| formula | symmetry | method | result |
|---|---|---|---|
| Ru-Os-Ga-Al compound Ru<sub>3</sub>OsGa<sub>4</sub>Al<sub>4</sub> | C2 | r²SCAN with the gap of HSE06, with independent particles | optical constant k of the film at 365 nm 2.17 |
| MgTiIr2 | Fm-3m | r²SCAN with the gap of HSE06, with independent particles | optical constant k of the film at 365 nm 3.15; Re(ñ) of the film at 365 nm 3.38 |
| magnesium tin nitride (Mg<sub>3</sub>SnN) | Pm-3m | r²SCAN, with independent particles | optical constant k of the film at 365 nm 1.88; Re(ñ) of the film at 365 nm 2.67 |
| CoScTe | F-43m | r²SCAN with the gap of HSE06, with independent particles | optical constant k of the film at 365 nm 2.75; Re(ñ) of the film at 365 nm 3.98 |
| MgV2B6 | P6/mmm | r²SCAN, with independent particles | optical constant k of the film at 365 nm 2.08; Re(ñ) of the film at 365 nm 2.38 |
| molybdenum aluminum silicide (MoAlSi) | P3<sub>2</sub>12 | r²SCAN, with independent particles | optical constant k of the film at 365 nm 2.10; Re(ñ) of the film at 365 nm 4.04 |
| Al<sub>6</sub>La<sub>3</sub>NaO<sub>10</sub>Si<sub>6</sub>Th<sub>4</sub> | R3m | r²SCAN, with independent particles | optical constant k of the film at 365 nm 2.09; Re(ñ) of the film at 365 nm 3.18 |
| rock salt MnN | Fm-3m | r²SCAN, with independent particles | optical constant k of the film at 365 nm 1.89; Re(ñ) of the film at 365 nm 1.89 |